r2SCAN run on Dy5Ga2Sn9 (space group Immm) finished: formation energy = -0.57 eV/atom
r2SCAN+rVV10 run on W3Ta2Ge2Si8 (space group I4/mmm) finished: formation energy = -0.29 eV/atom
r2SCAN run on Ba8Al16O31 (space group P312) finished: formation energy = -3.27 eV/atom
r2SCAN run on Al3Ga2CuMo2 (space group P-4m2) finished: formation energy = -0.29 eV/atom
r2SCANh run on ScInMoO6 (space group Pbcn) finished: formation energy = -2.50 eV/atom
r2SCAN run on Zr2ReCN (space group P4/nmm) finished: formation energy = -1.24 eV/atom
r2SCAN run on Rb2Na2Sn2Sb2BrCl (space group R3m) finished: formation energy = -1.01 eV/atom
PBE0 run on pseudowollastonite (CaSiO3) (space group C2/c) finished: formation energy = -3.13 eV/atom [lab value: CaSiO3 (wollastonite, P-1): formation enthalpy -1630 kJ/mol, or -3.3788 eV/atom (298 K)]
r2SCAN+U run on VO2F (space group Pbam) finished: formation energy = -2.42 eV/atom
r2SCAN run on Sn2GeRuS4 (space group P1) finished: formation energy = -0.47 eV/atom
r2SCAN run on W4YbC4 (space group I4/m) finished: formation energy = -0.16 eV/atom
r2SCAN run on Be3As2 (space group I41/acd), ISPIN = 1 finished: formation energy = -0.17 eV/atom